First-principles data

polar orthorhombic hafnia-type hafnium oxide (110) with an indium(101) overlayer / r2SCAN+rVV10 (remark: this method failed a lab check: a work of adhesion's change between two substrates) / work of separation: 0.94 J/m² / work of adhesion (at most twice the metal's surface energy): 0.94 J/m² / contact angle: 36 degrees
Ge/Si0.21875Ge0.78125 on Si0.75Ge0.25(110) / HSE06 + SOC / electron barrier from the first layer into the second: -0.040 eV / hole barrier from the first layer into the second: 0.239 eV / calculated first layer's gap: 0.432 eV / calculated second layer's gap: 0.631 eV